DFT results

trigonal LaTiNi2Ge2 [P-3m1] by r2SCAN → elastic stiffness C11 237 GPa, elastic stiffness C12 93.7 GPa, elastic stiffness C13 68.1 GPa, elastic stiffness C33 173 GPa, elastic stiffness C44 59.2 GPa, elastic stiffness C14 20.3 GPa
orthorhombic Ba8Mn8O23 [Amm2] by r²SCAN+U → elastic stiffness C44 58.2 GPa, elastic stiffness C55 23.4 GPa, elastic stiffness C66 23.3 GPa
monoclinic Cu2HfSe3 [P21/m] by r²SCAN+rVV10 → elastic stiffness C44 27.8 GPa, elastic stiffness C55 18.9 GPa, elastic stiffness C66 14.5 GPa, elastic stiffness C15 5.5 GPa, elastic stiffness C25 9.3 GPa, elastic stiffness C35 21.7 GPa
monoclinic C2H9GaN2 [Cc] by r²SCAN+rVV10 → elastic stiffness C46 0.3 GPa
rhombohedral Mn2CrVSe6 [R3] by r2SCAN → elastic stiffness C15 -1.8 GPa
trigonal BaTaSbS6 [P312] by r²SCAN+rVV10 → elastic stiffness C11 91.6 GPa, elastic stiffness C12 55.8 GPa, elastic stiffness C13 29.2 GPa, elastic stiffness C33 42.1 GPa, elastic stiffness C44 15.7 GPa, elastic stiffness C15 -13.1 GPa
Ba(AsF6)2 [P1] by r²SCAN+rVV10 → elastic stiffness C24 0.1 GPa, elastic stiffness C25 2.1 GPa, elastic stiffness C26 0.1 GPa, elastic stiffness C34 2.1 GPa, elastic stiffness C35 -1.4 GPa, elastic stiffness C36 -1.1 GPa
orthorhombic Mg2Ni2Sn [Immm] by r2SCAN → elastic stiffness C11 198 GPa, elastic stiffness C12 74.6 GPa, elastic stiffness C13 62.5 GPa, elastic stiffness C22 194 GPa, elastic stiffness C23 48.3 GPa, elastic stiffness C33 99.4 GPa
monoclinic YPd4Sn3 [Pm] by r2SCAN → elastic stiffness C44 36.8 GPa, elastic stiffness C55 32.8 GPa, elastic stiffness C66 40.8 GPa, elastic stiffness C15 -2.8 GPa, elastic stiffness C25 8.3 GPa, elastic stiffness C35 2.1 GPa
TiVAl [C2/m] by r2SCAN → elastic stiffness C44 31.5 GPa, elastic stiffness C55 88.4 GPa, elastic stiffness C66 120 GPa, elastic stiffness C15 -10.1 GPa, elastic stiffness C25 -3.1 GPa, elastic stiffness C35 -3.3 GPa
orthorhombic SrYPd2In4 [Amm2] by r2SCAN → elastic stiffness C11 96.8 GPa, elastic stiffness C12 71.3 GPa, elastic stiffness C13 49.5 GPa, elastic stiffness C22 119 GPa, elastic stiffness C23 53.1 GPa, elastic stiffness C33 96.4 GPa
Pt2AuZn6 [C2/m] by r2SCAN → elastic stiffness C11 194 GPa, elastic stiffness C12 134 GPa, elastic stiffness C13 108 GPa, elastic stiffness C22 180 GPa, elastic stiffness C23 127 GPa, elastic stiffness C33 184 GPa
tetragonal Hf3Ni4As4 [I-42m] by r2SCAN → elastic stiffness C11 224 GPa, elastic stiffness C12 90.2 GPa, elastic stiffness C13 89.9 GPa, elastic stiffness C33 224 GPa, elastic stiffness C44 72.6 GPa, elastic stiffness C66 78.7 GPa
monoclinic Li2RuO3 [C2/m] by r2SCAN → elastic stiffness C11 254 GPa, elastic stiffness C12 72.1 GPa, elastic stiffness C13 65.3 GPa, elastic stiffness C22 332 GPa, elastic stiffness C23 54.6 GPa, elastic stiffness C33 227 GPa
tetragonal MnCo5Ga2 [I4/mmm] by r2SCAN → elastic stiffness C11 346 GPa, elastic stiffness C12 76.4 GPa, elastic stiffness C13 149 GPa, elastic stiffness C33 273 GPa, elastic stiffness C44 129 GPa, elastic stiffness C66 60.2 GPa
cubic Hf6Co16Si7 [Fm-3m] by r2SCAN → elastic stiffness C11 391 GPa, elastic stiffness C12 115 GPa, elastic stiffness C44 122 GPa
rhombohedral La2O3 [R-3] by r2SCAN → elastic stiffness C15 1.5 GPa
rhombohedral Co2AuGe4 [R-3m] by r2SCAN → elastic stiffness C11 194 GPa, elastic stiffness C12 119 GPa, elastic stiffness C13 79.5 GPa, elastic stiffness C33 273 GPa, elastic stiffness C44 41.8 GPa, elastic stiffness C14 -4.2 GPa
monoclinic CaMo2O7 [P21] by r2SCAN → elastic stiffness C46 1.7 GPa
tetragonal TiRhAu2 [P4/nmm] by r2SCAN → elastic stiffness C11 217 GPa, elastic stiffness C12 161 GPa, elastic stiffness C13 153 GPa, elastic stiffness C33 222 GPa, elastic stiffness C44 78.6 GPa, elastic stiffness C66 79.4 GPa
monoclinic C8H5CuN2O2 [P21/c] by r²SCAN+rVV10 → elastic stiffness C46 -3.1 GPa
monoclinic ZrTaRu2Si2 [Pm] by r2SCAN → elastic stiffness C44 134 GPa, elastic stiffness C55 124 GPa, elastic stiffness C66 125 GPa, elastic stiffness C15 1.0 GPa, elastic stiffness C25 -4.1 GPa, elastic stiffness C35 2.9 GPa
rhombohedral Bi6TaO12 [R-3] by r2SCAN → elastic stiffness C11 118 GPa, elastic stiffness C12 61.6 GPa, elastic stiffness C13 40.5 GPa, elastic stiffness C33 168 GPa, elastic stiffness C44 30.4 GPa, elastic stiffness C14 12.6 GPa
C9H13N5S2 [P-1] by r²SCAN+rVV10 → elastic stiffness C24 1.6 GPa, elastic stiffness C25 1.7 GPa, elastic stiffness C26 -2.1 GPa, elastic stiffness C34 -0.6 GPa, elastic stiffness C35 4.9 GPa, elastic stiffness C36 1.4 GPa
SrCaCuGe3 [Fmmm] by r2SCAN → elastic stiffness C44 30.8 GPa, elastic stiffness C55 58.6 GPa, elastic stiffness C66 35.0 GPa
monoclinic Sc3Zr [P21/m] by r2SCAN → elastic stiffness C11 113 GPa, elastic stiffness C12 40.2 GPa, elastic stiffness C13 36.8 GPa, elastic stiffness C22 120 GPa, elastic stiffness C23 40.3 GPa, elastic stiffness C33 111 GPa
orthorhombic Cs2HgSe2 [Pbam] by r²SCAN+rVV10 → elastic stiffness C11 26.6 GPa, elastic stiffness C12 12.8 GPa, elastic stiffness C13 10.9 GPa, elastic stiffness C22 20.8 GPa, elastic stiffness C23 11.6 GPa, elastic stiffness C33 25.8 GPa
Hf2Ti2C3 [C2/m] by r2SCAN → elastic stiffness C46 -4.6 GPa
monoclinic Y3Ge2Si2 [C2/m] by r2SCAN → elastic stiffness C46 0.0 GPa
orthorhombic La3Pd3Ga8 [Immm] by r2SCAN → elastic stiffness C11 155 GPa, elastic stiffness C12 65.4 GPa, elastic stiffness C13 57.0 GPa, elastic stiffness C22 122 GPa, elastic stiffness C23 74.8 GPa, elastic stiffness C33 143 GPa
RbWF6 [P-1] by r²SCAN+U → elastic stiffness C45 2.4 GPa, elastic stiffness C46 1.4 GPa, elastic stiffness C56 1.5 GPa
AgRh2S4 [Fd-3m] by r2SCAN → elastic stiffness C11 133 GPa, elastic stiffness C12 94.8 GPa, elastic stiffness C44 16.1 GPa